DFT results

| formula | system | method | remark | result |
|---|---|---|---|---|
| (2×1)-reconstructed Si(100) surface with each dimer atom capped by a single H | etch step (*Si)2(*SiH)Si• + CHF3(g) → (*Si)2(*SiH)SiF + CHF2(g) (the dangling bond taking F from CHF3), in-plane cell area of 1.18 nm² | HSE06-D3(BJ)//r²SCAN+rVV10 | its k-points omit Γ, so the gap may be too wide | calculated gap of the thin slab with its surface states (before the step) 1.47 eV; highest occupied level of the slab (before the step, relative to vacuum) -5.29 eV; lowest unoccupied level of the slab (before the step, relative to vacuum) -3.82 eV; calculated gap of the thin slab with its surface states (at the transition state) 0.87 eV; calculated gap of the thin slab with its surface states (after the step, with any gaseous product gone) 2.09 eV; highest occupied level of the slab (after the step, with any gaseous product gone, relative to vacuum) -5.70 eV |
| monolayer MoS2, with one top S in 16 missing | etch step Br2(g) → Br (held as an anion, near the surface but with no covalent bond to it) + Br (on 3 Mo) (Br2 breaking its Br-Br bond), 1.40 nm² cell | HSE06-D3(BJ)//r²SCAN+rVV10 | its k-points omit Γ, so the gap may be too wide; the molecule's bond ends only stretched, and its full parting wasn't followed | calculated gap of the thin slab with its surface states (with the products adsorbed) 1.56 eV |
| chlorine-passivated Si0.5Ge0.5(100)-2×1 surface with a single Cl bonded to every dimer atom | etch step (*Ge)GeCl3 + Cl2(g) → *GeCl + GeCl4(g) (Cl2 breaking the last Ge-Ge back bond; once the site has reacted with 2 Cl2), cleaving the 2.57 Å bond of the Ge initially bound to Cl (2.17, 2.17, 2.19 Å) and a second Ge (2.57 Å), 1.22 nm² slab cell | HSE06-D3(BJ)//r²SCAN+rVV10 | includes the strain of a crowded layer; its k-points omit Γ, so the gap may be too wide; may include the relief of strain in an etched pit; one random arrangement of the alloy | calculated gap of the thin slab with its surface states (after the step, with any gaseous product gone) 1.87 eV; highest occupied level of the slab (after the step, with any gaseous product gone, relative to vacuum) -6.55 eV; lowest unoccupied level of the slab (after the step, with any gaseous product gone, relative to vacuum) -4.68 eV |
| α-cristobalite SiO2(101) surface with 4.9 single silanol groups/nm² | reaction O-SnI3* + H2O → O-SnI2(OH)* + HI (co-reactant's ligand exchange; following O-H* + SnI4 → O-SnI3* + HI; the grafted Sn is bonded to one O of the surface), simulation cell of area 1.63 nm² | r²SCAN+rVV10 | - | calculated gap of the thin slab with its surface states (before the step) 3.09 eV; calculated gap of the thin slab with its surface states (after the step, with any gaseous product gone) 3.61 eV |